{"compound": "MgO12Sr4Ti3", "space_group": "Im-3m, #229", "method": "DFT-r2SCAN", "closest Ti–O contact distance [angstrom]": 1.90, "closest Mg–O contact distance [angstrom]": 2.03, "closest Sr–O contact distance [angstrom]": 2.78}
{"compound": "C4H8N4", "space_group": "P2_1/c, #14", "method": "r2SCAN+rVV10", "closest H–N contact distance [angstrom]": 1.03, "closest C–H contact distance [angstrom]": 1.09, "closest C–N contact distance [angstrom]": 1.31}
{"compound": "AuCa3Rh2", "space_group": "P4/mmm, #123", "method": "DFT-r2SCAN", "closest Ca–Rh contact distance [angstrom]": 2.93, "closest Ca–Au contact distance [angstrom]": 3.11}
{"compound": "GeRh2Sc", "space_group": "Cmcm, #63", "method": "DFT-r2SCAN", "closest Rh–Ge contact distance [angstrom]": 2.51, "closest Sc–Rh contact distance [angstrom]": 2.77}
{"compound": "CdI6In2Pb", "space_group": "R3, #146", "method": "r2SCAN+rVV10", "closest Cd–I contact distance [angstrom]": 2.95, "closest Pb–I contact distance [angstrom]": 3.16, "closest In–I contact distance [angstrom]": 3.46}
{"compound": "AsNZr3", "space_group": "Cmcm, #63", "method": "DFT-r2SCAN", "closest Zr–N contact distance [angstrom]": 2.23, "closest Zr–As contact distance [angstrom]": 2.73}
{"compound": "Mn5Sb2", "space_group": "Ibam, #72", "method": "DFT-r2SCAN", "Mn–Mn nearest-neighbor distance [angstrom]": 2.73, "closest Mn–Sb contact distance [angstrom]": 2.73}
{"compound": "AlInSe3", "space_group": "P6_1, #169", "method": "r2SCAN+rVV10", "closest Al–Se contact distance [angstrom]": 2.37, "closest In–Se contact distance [angstrom]": 2.61}
{"compound": "In3Ir2Mg3Pt", "space_group": "P-62m, #189", "method": "DFT-r2SCAN", "closest Mg–Pt contact distance [angstrom]": 2.65, "closest Mg–Ir contact distance [angstrom]": 2.76, "closest Ir–In contact distance [angstrom]": 2.85}
{"compound": "Ca2GaGe3Rh4", "space_group": "P-4m2, #115", "method": "DFT-r2SCAN", "closest Rh–Ge contact distance [angstrom]": 2.45, "closest Rh–Ga contact distance [angstrom]": 2.49, "closest Ca–Rh contact distance [angstrom]": 3.20}
{"compound": "FeSc3Si3", "space_group": "C2/m, #12", "method": "DFT-r2SCAN", "closest Fe–Si contact distance [angstrom]": 2.29, "Si–Si nearest-neighbor distance [angstrom]": 2.44, "closest Sc–Si contact distance [angstrom]": 2.74}
{"compound": "Ag3Co4O12Sr", "space_group": "Im-3, #204", "method": "r2SCAN+U", "closest Co–O contact distance [angstrom]": 1.95, "closest Ag–O contact distance [angstrom]": 2.02, "closest Sr–O contact distance [angstrom]": 2.63}
{"compound": "NiVTe", "space_group": "P-3m1", "method": "r2SCAN+rVV10", "Ni–Ni nearest-neighbor distance [angstrom]": 2.44, "closest Ni–V contact distance [angstrom]": 2.46, "closest Ni–Te contact distance [angstrom]": 2.58}
{"compound": "C10H17N5O5", "space_group": "P2_1, #4", "method": "r2SCAN+rVV10", "closest H–O contact distance [angstrom]": 0.97, "closest H–N contact distance [angstrom]": 1.02, "closest C–H contact distance [angstrom]": 1.08, "closest C–O contact distance [angstrom]": 1.24, "closest C–N contact distance [angstrom]": 1.32, "C–C nearest-neighbor distance [angstrom]": 1.37}
{"compound": "BaCsMnS4", "space_group": "P2_1/m, #11", "method": "r2SCAN+rVV10", "closest Mn–S contact distance [angstrom]": 2.08, "closest Ba–S contact distance [angstrom]": 3.14, "closest Cs–S contact distance [angstrom]": 3.47}
{"compound": "Cu2InSc3", "space_group": "P4/mmm, #123", "method": "DFT-r2SCAN", "closest Sc–Cu contact distance [angstrom]": 2.80, "closest Sc–In contact distance [angstrom]": 3.10}
{"compound": "Mg2Rh3Sc", "space_group": "P-3m1, #164", "method": "DFT-r2SCAN", "closest Mg–Rh contact distance [angstrom]": 2.66, "closest Sc–Rh contact distance [angstrom]": 2.70}
{"compound": "B2OsPu", "space_group": "Pnma, #62", "method": "DFT-r2SCAN", "B–B nearest-neighbor distance [angstrom]": 1.75, "closest Os–B contact distance [angstrom]": 2.25, "closest Pu–B contact distance [angstrom]": 2.62}
{"compound": "AlAu4Mg2Sc", "space_group": "R-3m, #166", "method": "DFT-r2SCAN", "closest Au–Al contact distance [angstrom]": 2.72, "closest Mg–Au contact distance [angstrom]": 2.78, "closest Sc–Au contact distance [angstrom]": 2.88}
{"compound": "BaO12W4", "space_group": "Im-3m, #229", "method": "r2SCAN+U", "closest W–O contact distance [angstrom]": 1.93, "closest Ba–O contact distance [angstrom]": 2.72}
{"compound": "Mg2Pd4SnSb", "space_group": "R-3m", "method": "DFT-r2SCAN", "closest Mg–Pd contact distance [angstrom]": 2.77, "closest Pd–Sn contact distance [angstrom]": 2.79, "closest Pd–Sb contact distance [angstrom]": 2.80}
{"compound": "CaPd3Te", "space_group": "P2_1/m, #11", "method": "DFT-r2SCAN", "closest Pd–Te contact distance [angstrom]": 2.61, "closest Ca–Pd contact distance [angstrom]": 2.86}
{"compound": "AgBr4IPb2", "space_group": "C2/m, #12", "method": "r2SCAN+rVV10", "closest Ag–Br contact distance [angstrom]": 2.85, "closest Pb–Br contact distance [angstrom]": 2.99, "closest Pb–I contact distance [angstrom]": 3.34}
{"compound": "Al3Ni2Y", "space_group": "Cmcm, #63", "method": "DFT-r2SCAN", "closest Ni–Al contact distance [angstrom]": 2.35, "closest Y–Al contact distance [angstrom]": 3.06}